Computed values

α-quartz SiO2(10-10) with 7.6 × 10¹⁴ vicinal silanols cm⁻², etch step (*O)3SiF + H2O(g) → (*O)2SiF(OH) + *OH (H2O breaking the Si-O back bond), computational cell spanning 1.31 nm² in the surface plane by HSE06-D3(BJ)//r2SCAN+rVV10 with a CCSD(T) cluster correction (remark: r2SCAN+rVV10 missed its lab check on barriers) => activation barrier (from the adsorbed state) 1.83 eV, transition-state energy (relative to the separated reactants) 1.06 eV, reverse barrier 1.23 eV
Ge(100)-(2×1):H with one H per dimer atom, etch step (*Ge)2(*GeH)GeCl + HCl(g) → (*Ge)2GeCl2 + *GeH2 (HCl breaking the Ge-Ge dimer bond), computational cell spanning 1.28 nm² in the surface plane by rev-vdW-DF2//r2SCAN+rVV10 (remark: r2SCAN+rVV10 missed its lab check on barriers) => activation barrier (from the adsorbed state) 1.38 eV, transition-state energy (relative to the separated reactants) 1.09 eV, reverse barrier 1.17 eV
Si(100)-(2×1), with one H on each dimer atom, reaction Si-H* + Al2Me6 → Si-Al2Me5* + CH4 (ligand exchange on a hydrogen-ended surface), 1.18 nm² cell by RPBE//r2SCAN+rVV10 (remark: not checked against measurements) => activation barrier (from the adsorbed state) 1.85 eV, transition-state energy (relative to the separated reactants) 2.24 eV, reverse barrier (from the adsorbed products) 2.20 eV, overall barrier (largest rise from any state to a later one, desorption included) 2.24 eV
β-Si3N4(0001) with surface group densities of 6.0 nm⁻² for NH2 and 6.0 nm⁻² for NH, etch step (*N)2(*NH)Si(SH) + HF(g) + H2O(g) → (*N)2(*NH)SiF + H2O(g) + H2S(g) (HF replacing SH, with H2O as the proton's relay), computational cell spanning 1.50 nm² in the surface plane by HSE06-D3(BJ)//r2SCAN+rVV10 (remark: r2SCAN+rVV10 missed its lab check on barriers; a barrierless path may exist; a higher saddle may lie on the way) => activation barrier (from the adsorbed state) 2.09 eV